DFT results

Crystal	Space group	Theory	Result
Fe14CoGe	#65	r2SCAN	elongation of the Wulff shape 1.007; flatness of the crystal's equilibrium form 1.04; average surface energy of the equilibrium crystal shape 2.41 J/m2; formation energy at a particle size of 5 nm 0.168 eV/atom; equilibrium morphology sphericity 0.97
CeCo2Ge2	#139	r2SCAN	elongation of the Wulff shape 1; flatness of the crystal's equilibrium form 1.379; average surface energy of the equilibrium crystal shape 1.46 J/m2; formation energy at a particle size of 5 nm -0.347 eV/atom; equilibrium morphology sphericity 0.94
Mg2HgZn2Se5	#119	r2SCAN+rVV10	elongation of the Wulff shape 1; flatness of the crystal's equilibrium form 1.52; surface area fraction of the dominant form on the equilibrium crystal shape 36 %; average surface energy of the equilibrium crystal shape 0.47 J/m2; formation energy at a particle size of 5 nm -0.842 eV/atom; equilibrium morphology sphericity 0.879
Gd4Ni3Bi8	P-4m2	r2SCAN	elongation of the Wulff shape 1; flatness of the crystal's equilibrium form 1.2; average surface energy of the equilibrium crystal shape 0.69 J/m2; formation energy at a particle size of 5 nm -0.400 eV/atom; equilibrium morphology sphericity 0.93
NiCu3	Cmmm	r2SCAN	elongation of the Wulff shape 1.04; flatness of the crystal's equilibrium form 1.03; surface area fraction of the dominant form on the equilibrium crystal shape 26 %; average surface energy of the equilibrium crystal shape 1.783 J/m2; formation energy at a particle size of 5 nm 0.219 eV/atom; equilibrium morphology sphericity 0.95
beta-Mn3Al9Si	-	r2SCAN	elongation of the Wulff shape 1.059; flatness of the crystal's equilibrium form 1; surface area fraction of the dominant form on the equilibrium crystal shape 31 %; average surface energy of the equilibrium crystal shape 1.47 J/m2; formation energy at a particle size of 5 nm -0.073 eV/atom; equilibrium morphology sphericity 0.97
Rb5DyO4	#59	r2SCAN	elongation of the Wulff shape 1; flatness of the crystal's equilibrium form 1.47; surface area fraction of the dominant form on the equilibrium crystal shape 43 %; average surface energy of the equilibrium crystal shape 0.31 J/m2; formation energy at a particle size of 5 nm -1.757 eV/atom; equilibrium morphology sphericity 0.883
V4S9Br4	P4/nmm	r2SCAN	elongation of the Wulff shape 1; surface area fraction of the dominant form on the equilibrium crystal shape 79 %
Mn2Ni2GeSi	#26	r2SCAN	elongation of the Wulff shape 1.044; flatness of the crystal's equilibrium form 1.04; surface area fraction of the dominant form on the equilibrium crystal shape 29 %; average surface energy of the equilibrium crystal shape 1.64 J/m2; formation energy at a particle size of 5 nm -0.261 eV/atom; equilibrium morphology sphericity 0.96
LaZr4N5	#87	r2SCAN	elongation of the Wulff shape 1; flatness of the crystal's equilibrium form 1.14; surface area fraction of the dominant form on the equilibrium crystal shape 50 %; average surface energy of the equilibrium crystal shape 1.09 J/m2; formation energy at a particle size of 5 nm -1.608 eV/atom; equilibrium morphology sphericity 0.83
NiIr2	#71	r2SCAN	elongation of the Wulff shape 1.067; flatness of the crystal's equilibrium form 1.01; average surface energy of the equilibrium crystal shape 2.54 J/m2; formation energy at a particle size of 5 nm 0.262 eV/atom; equilibrium morphology sphericity 0.92
Ag5Cd3	#65	r2SCAN+rVV10	elongation of the Wulff shape 1.01; flatness of the crystal's equilibrium form 1; average surface energy of the equilibrium crystal shape 1.12 J/m2; formation energy at a particle size of 5 nm 0.093 eV/atom; equilibrium morphology sphericity 0.95
Sr2Mn2O5	#55	r2SCAN+rVV10	elongation of the Wulff shape 1.01; flatness of the crystal's equilibrium form 1.06; surface area fraction of the dominant form on the equilibrium crystal shape 23 %; average surface energy of the equilibrium crystal shape 1.45 J/m2; formation energy at a particle size of 5 nm -2.565 eV/atom; equilibrium morphology sphericity 0.96
Sc3AsN	#63	r2SCAN	elongation of the Wulff shape 1.17; flatness of the crystal's equilibrium form 1.1; surface area fraction of the dominant form on the equilibrium crystal shape 29 %; average surface energy of the equilibrium crystal shape 1.316 J/m2; formation energy at a particle size of 5 nm -1.325 eV/atom; equilibrium morphology sphericity 0.92
Y2Zr2N3	#12	r2SCAN	elongation of the Wulff shape 1.18; flatness of the crystal's equilibrium form 1; surface area fraction of the dominant form on the equilibrium crystal shape 67.2 %; average surface energy of the equilibrium crystal shape 1.40 J/m2; formation energy at a particle size of 5 nm -1.477 eV/atom; equilibrium morphology sphericity 0.83
In3Te2	#166	r2SCAN+rVV10	elongation of the Wulff shape 1; flatness of the crystal's equilibrium form 1.098; surface area fraction of the dominant form on the equilibrium crystal shape 49 %; average surface energy of the equilibrium crystal shape 0.39 J/m2; formation energy at a particle size of 5 nm -0.242 eV/atom; equilibrium morphology sphericity 0.93